Simulation summary

Ti3WAl2 (P4/mmm), neutral antisite Ti on the W sublattice (Ti_W), 24-atom host supercell, chemical potentials taken from the elemental phases
functional: SevenNet-l3i5 (machine-learned potential)
E_f: 0.59 eV

SrNiGe3 (I4mm), neutral Sr vacancy, 25-atom cell, from the pure elements
functional: SG4
remark: doubtful: it includes the strain energy of another functional's geometry
E_f: 3.46 eV

NiSb2 (Pa-3), neutral Sb-site vacancy (V_Sb), Ni-rich environment, 24 atoms per supercell
functional: DFT-LDA
remark: doubtful: it includes the strain energy of another functional's geometry
E_f: 2.39 eV

RhCo2Ni (P4mm), neutral antisite Co on the Ni sublattice (Co_Ni), 32-atom host supercell, chemical potentials taken from the elemental phases
functional: GGA-PBEsol
E_f: 0.02 eV

Ta2Ru3In (P4/mmm), neutral In-site vacancy (V_In), 24-atom host supercell, chemical potentials taken from the elemental phases
functional: PET-OMAD-S (machine-learned potential)
E_f: 1.26 eV

TiNbAlN (P-6m2), neutral antisite Nb on the Al sublattice (Nb_Al) (next to 6 Al and 6 Ti), 32-atom host supercell, chemical potentials taken from the elemental phases
functional: r²SCAN
E_f: 0.92 eV

InGa2TeSe2 (P1), neutral Te-site vacancy (V_Te) (next to 3 Ga), 36-atom host supercell, chemical potentials taken from the elemental phases
functional: r²SCAN+rVV10
E_f: 2.32 eV

Hg4SiSe6 (Cc), neutral Se vacancy (site 4 of 6), 44-atom cell, from the pure elements
functional: GGA-PBEsol
E_f: 1.32 eV

Mg5Ag5Zn2 (C2/m), neutral Ag-site vacancy (V_Ag) (13-fold site), 36-atom host supercell, chemical potentials taken from the elemental phases
functional: r²SCAN
E_f: 0.88 eV

Cu4Zn8Sn (C2/m), neutral antisite Cu on the Zn sublattice (Cu_Zn) (10-fold site), 26-atom host supercell, chemical potentials taken from the elemental phases
functional: HSE
remark: doubtful: it includes the strain energy of another functional's geometry
E_f: -0.15 eV

La5IrGa2 (Pbam), neutral La-site vacancy (V_La) (next to 1 Ir), 32-atom host supercell, chemical potentials taken from the elemental phases
functional: PET-MAD-S 1.6 (machine-learned potential)
E_f: 2.75 eV

Mg2CdZn5O8 (P3m1), neutral Zn-site vacancy (V_Zn) (site 2 of 5), 64-atom host supercell, chemical potentials taken from the elemental phases
functional: DFT-LDA
remark: doubtful: it includes the strain energy of another functional's geometry
E_f: 6.06 eV

SrYAgSe3 (C2/m), neutral native Se interstitial (Se_i), 36-atom host supercell, chemical potentials taken from the elemental phases
functional: PET-MAD-S 1.6 (machine-learned potential)
E_f: 0.41 eV

LuWO4Cl (P-1), neutral W vacancy, 28-atom cell, from the pure elements
functional: vdW-DF
remark: doubtful: it includes the strain energy of another functional's geometry
E_f: 12.56 eV

Y3Si (Pnma), neutral Y-site vacancy (V_Y) (3-fold site), Y-rich environment, 32 atoms per supercell
functional: r²SCAN+rVV10
remark: doubtful: it includes the strain energy of another functional's geometry
E_f: 2.32 eV

Au12In3Bi (Amm2), neutral In vacancy (site 2 of 2), 32-atom cell, from the pure elements
functional: SCAN+rVV10
remark: doubtful: it includes the strain energy of another functional's geometry
E_f: 1.64 eV

Y2Zn6Ge3 (P31m), neutral native Ge interstitial (Ge_i), 33-atom host supercell, chemical potentials taken from the elemental phases
functional: HSE
remark: doubtful: it includes the strain energy of another functional's geometry
E_f: 3.36 eV

Ge7SiC4 (P3m1), neutral C-site vacancy (V_C) (site 1 of 4), 36-atom host supercell, chemical potentials taken from the elemental phases
functional: BEEF-vdW
remark: doubtful: it includes the strain energy of another functional's geometry
E_f: -3.45 eV

La2Pt4GeSi3 (P-4m2), neutral Pt-site vacancy (V_Pt) (site 2 of 3), 30-atom host supercell, chemical potentials taken from the elemental phases
functional: r²SCAN
E_f: 1.93 eV

HfSnS4 (P-3m1), neutral S-site vacancy (V_S) (site 2 of 4), 36-atom host supercell, chemical potentials taken from the elemental phases
functional: r²SCAN+D3(BJ)
E_f: 4.56 eV

Sr3P2 (P-3m1), neutral H interstitial, 30-atom cell, P-rich
functional: HSE
remark: doubtful: it includes the strain energy of another functional's geometry
E_f: 1.07 eV

BaCa3Al8 (R3m), neutral Al-site vacancy (V_Al) (site 3 of 4), 48-atom host supercell, chemical potentials taken from the elemental phases
functional: MACE-MPA-0 (machine-learned potential)
E_f: 1.21 eV

Sr2Ag4In3Al (P-4m2), neutral In-site vacancy (V_In) (4-fold site), 30-atom host supercell, chemical potentials taken from the elemental phases
functional: SevenNet-l3i5 (machine-learned potential)
E_f: 0.96 eV

ZrCo5 (F-43m), neutral Zr vacancy, 24-atom cell, Co-rich
functional: GAM
E_f: 4.43 eV